DFT results

| compound | case | method | remark | result |
|---|---|---|---|---|
| amorphous HfO$_{2}$ surface with an OH density of 6.7 nm⁻² | reaction O-H* + HfCp(OMe)3 → O-Hf(OMe)3* + CpH (HfCp(OMe)3 = (cyclopentadienyl)trimethoxohafnium) at a full inhibitor layer of bis(dimethylamino)dimethylsilane (bound by SiMe2(NMe2)2 + H* → SiC4H12N* + C2H7N; 1.7 per nm²), less one molecule per cell,, A = 1.19 nm² per cell | optB88-vdW//r2SCAN+rVV10 | not checked against measurements; a higher saddle may lie on the way; one patch of a glass that a learned potential made | apparent activation energy relative to the separated reactants -1.00 eV; activation energy from the adsorbed state 0.99 eV; shift of the transition-state energy by the inhibitor, inhibited less uninhibited surface, each at its best site 0.63 eV |
| hydroxylated (101) surface of α-cristobalite SiO$_{2}$, 4.9 OH nm⁻², all single silanols | reaction Mg-O-H* + Hf(NMe2)4 → Mg-O-Hf(NMe2)3* + HNMe2 (next cycle's ligand exchange; following O-H* + MgCp2 → O-Mg(C5H5)* + CpH and then O-Mg(C5H5)* + H2O → O-Mg(OH)* + CpH; the grafted Mg is bonded to two O and one OH of the surface), A = 1.63 nm² per surface cell | HSE06-D3(BJ)//r2SCAN+rVV10 | r2SCAN+rVV10 missed its lab check on barriers; a barrierless path may exist; a lower path may exist; the reference surface relaxed to a lower form | TS energy vs. separated reactants -1.19 eV; reverse reaction barrier relative to the adsorbed product state 1.13 eV; energetic span of the reaction path, desorption included (largest rise from any state to a later one) 1.19 eV |
| amorphous Al$_{2}$O$_{3}$ surface with an OH density of 7.2 nm⁻² | reaction O-H* + MoCl5 → O-MoCl4* + HCl at a full inhibitor layer of hexanethiol (bound by HexSH + OH* → C6H13S* + H2O; 4.5 per nm²), less one molecule per cell,, A = 1.11 nm² per cell | r2SCAN+rVV10 | not checked against measurements; one patch of a glass that a learned potential made; the slab has a lower form | apparent activation energy relative to the separated reactants 0.71 eV; activation energy from the adsorbed state 1.61 eV; shift of the transition-state energy by the inhibitor, inhibited less uninhibited surface, each at its best site 2.03 eV; reaction energy from the separated reactants to the adsorbed products -0.28 eV; overall reaction energy, separated reactants to separated products 0.05 eV |
| clean W(110) | reaction Mo(NMe2)4 → C8H23MoN4* + H* (by C-H scission; Mo(NMe2)4 = tetrakis(dimethylamido)molybdenum) at a full inhibitor layer of butanethiol (bound by BuSH → C4H9* + S* + ½ H2; 2.7 per nm²), less one molecule per cell,, A = 1.48 nm² per cell | optB88-vdW//r2SCAN+rVV10 | not checked against measurements; an unconfirmed saddle | apparent activation energy relative to the separated reactants -0.66 eV; shift of the transition-state energy by the inhibitor, inhibited less uninhibited surface, each at its best site 2.98 eV |
| borophosphosilicate glass with a 3:2:14 molar ratio of boron to phosphorus to silicon (model composition Si$_{28}$B$_{6}$P$_{4}$O$_{75}$) | reaction P-O + NH3 → P-NH2 + H-O of one molecule with one P-O bond, typical-bond average, N = 3 | PBE0-D3(BJ) on r2SCAN+rVV10 geometries | barely checked against measurements; the glass is a bond-switching model; probably about 0.2 eV too low, to judge by coupled cluster on molecules; at some sites a higher saddle may lie on the way; at some sites the H passes by way of another atom | transition-state energy relative to the gas-phase molecule and pristine glass 1.61 eV |
| clean Ru(0001) | reaction Ru(tmm)(CO)3 → Ru(tmm)(CO)2* + CO* (Ru(tmm)(CO)3 = tricarbonyl(trimethylenemethane)ruthenium) at a full inhibitor layer of ethanol (bound by EtOH → C2H5O* + ½ H2; 5.7 per nm²), A = 1.57 nm² per cell | optB88-vdW//r2SCAN+rVV10 | not checked against measurements; the inhibitors move aside, over an unknown barrier; the top may be a constrained point on the way into the layer | apparent activation energy relative to the separated reactants 1.60 eV; shift of the transition-state energy by the inhibitor, inhibited less uninhibited surface, each at its best site 4.75 eV |
| amorphous Ta$_{2}$O$_{5}$ surface with an OH density of 4.7 nm⁻² | reaction [C4H9O3P]H* + HfCl4 → [C4H9O3P]HfCl3* + HCl at a full inhibitor layer of butylphosphonic acid (bound by BuPO3H2 + OH* → PC4H10O3* + H2O; 4.7 per nm²), less one molecule per cell,, A = 1.27 nm² per cell | rev-vdW-DF2//r2SCAN+rVV10 | not checked against measurements; from a constrained structure, not a true saddle; one patch of a glass that a learned potential made; the products lie above the transition state; the reference layer relaxed to a lower form; the slab has a lower form | apparent activation energy relative to the separated reactants -0.85 eV |
| clean Cu(111) | reaction HfCpCl3 → Hf(C5H5)Cl2* + Cl* (HfCpCl3 = trichloro(cyclopentadienyl)hafnium) at a full inhibitor layer of aniline (bound by aniline → C6H6N* + ½ H2; 5.4 per nm²), less one molecule per cell,, A = 1.48 nm² per cell | rev-vdW-DF2//r2SCAN+rVV10 | not checked against measurements | apparent activation energy relative to the separated reactants 1.68 eV; activation energy from the adsorbed state 2.20 eV; shift of the transition-state energy by the inhibitor, inhibited less uninhibited surface, each at its best site 2.25 eV; reaction energy from the separated reactants to the adsorbed products 0.28 eV |